DFT results

CaNb2O6 (P-3), (01-11) surface by r2SCAN+U -> valence band maximum below the vacuum level 7.52 eV
PdPtP₄(010) surface (P2₁/c) by r²SCAN -> valence band maximum below the vacuum level 5.45 eV
Ta₃Tc (P4/nmm), spin-orbit: if heavy by the Boltzmann equation for a metal (on r2SCAN's electron-phonon coupling, with PBEsol's spin-orbit correction) -> phonon contribution to the electrical resistivity at 300 K at the r2SCAN level, with any spin-orbit coupling (SOC) correction included 10.01 uOhm cm, electrical resistivity due to phonon scattering at 300 K in the direction of highest conductivity (r²SCAN plus any spin-orbit coupling correction) 7.79 uOhm cm, ratio of worst-direction to best-direction resistivity in r2SCAN, after any SOC correction 2.99, electronic mean free path ℓ at T = 300 K from r²SCAN, with any spin–orbit coupling correction included 10.7 nm, Drude momentum relaxation time of electrons at 300 K in r2SCAN, with any spin-orbit coupling correction included 14.0 fs, electrical resistivity of a square nanowire 8 nm wide at 300 K (r2SCAN, with any SOC correction) 17.0 uOhm cm
LiBiSiS₄ (P4/nbm), wavelength: 355, thickness: 2000, diameter: 80, bias: 5, gap: HSE06, bands: semilocal by AMSET (on r2SCAN's bands) -> μ_n (photodiode) 15.1 cm² V⁻¹ s⁻¹, mobility μ_p of holes in the photodiode material 2.2 cm² V⁻¹ s⁻¹
MnAlSi (P4/nmm) by r²SCAN -> theoretical density 5.11 g/cm³, decomposition energy ΔE_d (compound minus competing phases) -51 meV atom⁻¹, cohesive energy of the solid 4.15 eV per atom
Hg₃Tl₄Pb (Im-3m) by r²SCAN -> volume per atom 28.8 A^3/atom
NaCl-type mercury(II) selenide by r2SCAN+rVV10 -> theoretical density 10.02 g/cm³, cohesive energy of the solid 1.86 eV per atom, electronic DOS g(E_F) 0.57 per eV per atom [experiment: HgSe (F-43m): cohesive energy = 344 kJ/mol (heats of formation); HgSe (sphalerite, F-43m): density = 8.25 g/cm³]
Be3PoTe2 (P3m1), temperature: 300 by Boltzmann equation in the hybrid HSE06 -> average lattice thermal conductivity at 300 K from the Boltzmann transport equation (HSE06) 44.94 W/m-K, lattice thermal conductivity along the least conductive direction at 300 K (BTE, HSE06) 28.94 W/m-K, ratio of κ_L along the most conductive direction to that along the least conductive at 300 K (Boltzmann transport, HSE06) 1.83, average phonon broadening relative to mode frequency at 300 K from the BTE with the HSE06 hybrid functional 0.28 %, κ_C/(κ_P + κ_C) at 300 K (phonon BTE, HSE06) 0.22 %